crystal  system  functional  remark  standard Gibbs free energy change at 25 °C [kJ/mol]
aqueous conversion of [Ru(C6H5O7)(H2O)3]⁻ (octahedral, singlet, ligand bound by 1 alcohol OH and 2 carboxyl O, protonated at coordinated alcohol O) to [Ru(C6H5O7)(H2O)4]⁻ (octahedral, singlet, ligand bound by 1 alcohol OH and 1 carboxyl O, protonated at coordinated alcohol O)  balanced by liquid water; ligand, in any protonation state: citrate  r2SCAN-D4/SMD//B3LYP-D4 with no outer waters  not checked against measurements  37.2
aqueous conversion of [Ta(HPO4)(H2PO4)(OH)3]⁻ (distorted octahedral, singlet, ligand bound by 3 phosphoryl O, protonated at phosphoryl O ×3) to [Ta(H2PO4)2(OH)4]⁻ (octahedral, singlet, ligand bound by 2 phosphoryl O, protonated at phosphoryl O ×4)  balanced by liquid water; ligand, in any protonation state: phosphate  ωB97M-V/SMD//B3LYP-D4 with no outer waters  not checked against measurements  14.6
aqueous conversion of [Sr(C3H2O4)(H2O)7] (square antiprismatic, singlet, ligand bound by 1 carboxyl O) to [Sr(C3H2O4)(H2O)6] (capped trigonal prismatic, singlet, ligand bound by 1 carboxyl O)  balanced by liquid water; ligand, in any protonation state: malonate  PBE0-D3(BJ)/SMD//B3LYP-D4 with no outer waters  not checked against measurements  2.2
aqueous conversion of [Zr(H3SiO4)2(H2O)6]²⁺ (square antiprismatic, singlet, ligand bound by 2 O, protonated at O ×6) to [Zr(H3SiO4)2(H2O)5]²⁺ (pentagonal bipyramidal, singlet, ligand bound by 2 O, protonated at O ×6)  balanced by liquid water; ligand, in any protonation state: silicate  ωB97M-V/SMD//B3LYP-D4 with 12 explicit outer waters and a learned potential's vibrations  not checked against measurements; unsure by about 10 kJ/mol  38.0
aqueous conversion of [MoO(C2O4)(OH)(H2O)2] (distorted octahedral, doublet, ligand bound by 2 carboxyl O) to [MoO(C2O4)(OH)(H2O)] (trigonal bipyramidal, doublet, ligand bound by 2 carboxyl O)  balanced by liquid water; ligand, in any protonation state: oxalate  PBE0-D3(BJ)/SMD//B3LYP-D4 with no outer waters  not checked against measurements  3.0
aqueous conversion of [Mo(C2O4)(OH)2(H2O)2] (distorted octahedral, triplet, ligand bound by 2 carboxyl O) to [MoO(C2O4)(H2O)3] (octahedral, singlet, ligand bound by 2 carboxyl O)  balanced by liquid water; ligand, in any protonation state: oxalate  ωB97M-V/SMD//B3LYP-D4 with no outer waters  not checked against measurements  -7.4
aqueous conversion of [Pb(C3H2O4)2(H2O)]²⁻ (distorted seesaw, singlet, ligand bound by 3 carboxyl O) to [Pb(C3H2O4)2]²⁻ (seesaw, singlet, ligand bound by 4 carboxyl O)  balanced by liquid water; ligand, in any protonation state: malonate  PBE0-D3(BJ)/SMD//B3LYP-D4 with no outer waters  not checked against measurements  -11.9
the aqueous conversion of [TeO2(C2H4NO2)2(OH)]⁻ (distorted octahedral, singlet, ligand bound by 2 amine N and 1 carboxyl O) to [TeO(C2H4NO2)2(OH)3]⁻ (octahedral, singlet, ligand bound by 2 amine N)  balanced by liquid water; ligand, in any protonation state: glycinate  r2SCAN-D4/SMD//B3LYP-D4 with no outer waters  not checked against measurements  8.6
aqueous conversion of [Mo(C4H3O6)(OH)(H2O)2] (octahedral, triplet, ligand bound by 1 alcohol O and 2 carboxyl O, protonated at alcohol O) to [Mo(C4H4O6)(OH)2(H2O)] (octahedral, triplet, ligand bound by 1 alcohol OH and 2 carboxyl O, protonated at alcohol O and coordinated alcohol O)  balanced by liquid water; ligand, in any protonation state: L-tartrate  PBE0-D3(BJ)/SMD//B3LYP-D4 with no outer waters  not checked against measurements  8.0
aqueous conversion of [Zn(C4H13N3)(H2O)3]²⁺ (octahedral, singlet, ligand bound by 3 amine N) to [Zn(C4H13N3)(H2O)2]²⁺ (trigonal bipyramidal, singlet, ligand bound by 3 amine N)  balanced by liquid water; ligand, in any protonation state: diethylenetriamine  LC-ωPBE-D3(BJ)/SMD//B3LYP-D4 with no outer waters  not checked against measurements  -16.8
the aqueous conversion of [Ce(C6H4NO2)(H2O)7]²⁺ (capped square antiprismatic, doublet, ligand bound by 1 carboxyl O and 1 ring N) to [Ce(C6H4NO2)(H2O)5]²⁺ (pentagonal bipyramidal, doublet, ligand bound by 1 carboxyl O and 1 ring N)  balanced by liquid water; ligand, in any protonation state: picolinate  PBE0-D3(BJ)/SMD//B3LYP-D4 with no outer waters  not checked against measurements  -2.9
aqueous conversion of [Cr(CH3N5)(OH)2(H2O)3]⁺ (octahedral, quartet, ligand bound by 1 ring N, protonated at ring N) to [Cr(CH2N5)(OH)(H2O)4]⁺ (octahedral, quartet, ligand bound by 1 ring N)  balanced by liquid water; ligand, in any protonation state: 5-aminotetrazolate  r2SCAN-D4/SMD//B3LYP-D4 with no outer waters  not checked against measurements  17.6
aqueous conversion of [Ce(NO3)(H2O)8]³⁺ (tricapped trigonal prismatic, singlet, ligand bound by 1 O) to [Ce(NO3)(H2O)7]³⁺ (capped square antiprismatic, singlet, ligand bound by 2 O)  balanced by liquid water; ligand, in any protonation state: nitrate  LC-ωPBE-D3(BJ)/SMD//B3LYP-D4 with no outer waters  not checked against measurements  -20.8
the aqueous conversion of [As(C3H3O4)2(OH)4]⁻ (octahedral, singlet, ligand bound by 2 carboxyl O, protonated at carboxyl O ×2) to [As(C3H2O4)2(OH)2]⁻ (octahedral, singlet, ligand bound by 4 carboxyl O)  balanced by liquid water; ligand, in any protonation state: malonate  ωB97M-V/SMD//B3LYP-D4 with 12 explicit outer waters and a learned potential's vibrations  not checked against measurements; unsure by about 10 kJ/mol  23.0
aqueous conversion of [Cd(C2H4NO2)(OH)(H2O)4] (octahedral, singlet, ligand bound by 1 amine N) to [Cd(C2H4NO2)(OH)(H2O)] (tetrahedral, singlet, ligand bound by 1 amine N and 1 carboxyl O)  balanced by liquid water; ligand, in any protonation state: glycinate  LC-ωPBE-D3(BJ)/SMD//B3LYP-D4 with no outer waters  not checked against measurements  -38.6
the aqueous conversion of [Ce(C10H13N2O8)(H2O)2] (distorted dodecahedral, doublet, ligand bound by 2 amine N and 4 carboxyl O, protonated at carboxyl O) to [Ce(C10H13N2O8)(H2O)] (pentagonal bipyramidal, doublet, ligand bound by 2 amine N and 4 carboxyl O, protonated at carboxyl O)  balanced by liquid water; ligand, in any protonation state: ethylenediaminetetraacetate  PBE0-D3(BJ)/SMD//B3LYP-D4 with no outer waters  not checked against measurements  1.8
aqueous conversion of [Ba(H3SiO4)(H2O)8]⁺ (capped square antiprismatic, singlet, ligand bound by 1 OH, protonated at O ×2 and coordinated O) to [Ba(H3SiO4)(H2O)7]⁺ (dodecahedral, singlet, ligand bound by 1 OH, protonated at O ×2 and coordinated O)  balanced by liquid water; ligand, in any protonation state: silicate  ωB97M-V/SMD//B3LYP-D4 with no outer waters  not checked against measurements  3.8
aqueous conversion of [Sb(C2H4NO2)2(OH)(H2O)] (distorted pentagonal pyramidal, singlet, ligand bound by 2 amine N and 2 carboxyl O) to [Sb(C2H4NO2)2(OH)] (seesaw, singlet, ligand bound by 2 amine N and 1 carboxyl O)  balanced by liquid water; ligand, in any protonation state: glycinate  r2SCAN-D4/SMD//B3LYP-D4 with no outer waters  not checked against measurements  -1.9
aqueous conversion of [VO(C6H5O2)2(H2O)2]⁺ (distorted octahedral, singlet, ligand bound by 2 phenolic O and 1 phenolic OH, protonated at coordinated phenolic O and phenolic O) to [VO(C6H5O2)2(H2O)3]⁺ (octahedral, singlet, ligand bound by 2 phenolic O, protonated at phenolic O ×2)  balanced by liquid water; ligand, in any protonation state: catecholate  PBE0-D3(BJ)/SMD//B3LYP-D4 with no outer waters  not checked against measurements  28.0
the aqueous conversion of [Fe(NO3)2(H2O)3] (pentagonal bipyramidal, quintet, ligand bound by 4 O) to [Fe(NO3)2(H2O)2] (octahedral, quintet, ligand bound by 4 O)  balanced by liquid water; ligand, in any protonation state: nitrate  PBE0-D3(BJ)/SMD//B3LYP-D4 with no outer waters  not checked against measurements  14.6
aqueous conversion of [Zr(C3H2O4)(OH)(H2O)4]⁺ (distorted pentagonal bipyramidal, singlet, ligand bound by 2 carboxyl O) to [Zr(C3H2O4)(OH)(H2O)3]⁺ (octahedral, singlet, ligand bound by 2 carboxyl O)  balanced by liquid water; ligand, in any protonation state: malonate  PBE0-D3(BJ)/SMD//B3LYP-D4 with no outer waters  not checked against measurements  5.3